DFT results

Task: estimate the rSCAN result for wurtzite SiGe.
Answer: total-energy difference E − E_Imm2 23.40 meV/atom

Q: What does PET-OMAD-S (machine-learned potential) give for SnSi2 in I4/mmm?
A: The total-energy difference E − E_Imm2 is 194.0 meV/atom.

Task: estimate the r2SCAN+D3(BJ) result for BaCaZr2O6 in Cmmm.
Answer: total-energy difference E − E_Imm2 36.81 meV/atom

Task: estimate the PBEsol result for ilmenite-type zinc metasilicate in R-3.
Answer: total-energy difference E − E_Imm2 -78.44 meV/atom

Task: estimate the LDA result for SnGe in P63mc (remark: doubtful: it includes the strain energy of another functional's geometry).
Answer: total-energy difference E − E_Imm2 -16.02 meV/atom

Task: estimate the PW91 result for Ge2Si in I4/mmm (remark: doubtful: it includes the strain energy of another functional's geometry).
Answer: total-energy difference E − E_Imm2 439.9 meV/atom

Q: What does LDA give for zincblende tin monocarbide?
A: The total-energy difference E − E_Imm2 is -260.1 meV/atom.

Task: estimate the MS2 result for magnesium metasilicate in Imm2 (relaxed from the Cm phase).
Answer: total-energy difference E − E_Imm2 0.00 meV/atom